With HSE06 hybrid DFT, we obtain for a Ge vacancy with added H near the interface of pseudomorphic Si0.5Ge0.5 on Si(001) (3.5 Å into the Si0.5Ge0.5 from interface 1) (remark: one site in one model; not checked against measurements) a binding energy (positive if bound) relative to interstitial H 8.1 Å into the Si0.5Ge0.5 (Fermi level at mid-gap of Si0.5Ge0.5) of 2.01 eV and a binding energy (positive if bound) relative to interstitial H 8.1 Å into the Si0.5Ge0.5 (Fermi level at the CBM of Si0.5Ge0.5) of 1.38 eV.